Zr3Ru2Cu in Cmmm, No. 65 was studied in PBEsol, where its E_f equals -0.5 eV per atom.
Within HSE06, Ba2ScBiHf2O9 in Cmmm, No. 65 is found to have an E_f of -3.1 eV per atom.
Within MACE-MPA-0 (machine-learned potential), Co12Ag3Pd in P-6m2 is found to have an E_f of 0.2 eV per atom.
MgLa2Zn3Al4 in P-4m2, No. 115 was studied in PET-OMAD-S (machine-learned potential), where its E_f equals -0.3 eV per atom.
Within MACE-MPA-0 (machine-learned potential), ZnGa2SiO6 in P-6m2, No. 187 (remark: doubtful: it includes the strain energy of another functional's geometry) is found to have an E_f of -1.9 eV per atom.
Zr4AgIn3 in P4/mmm, No. 123 was studied in rVV10 (remark: doubtful: it includes the strain energy of another functional's geometry), where its E_f equals -0.2 eV per atom.
Within PBEsol, Sr3WSe6 in C2/m, No. 12 is found to have an E_f of -1.1 eV per atom.
Within PBEsol, ZrCu2Ga in P63/mmc, No. 194 is found to have an E_f of -0.4 eV per atom.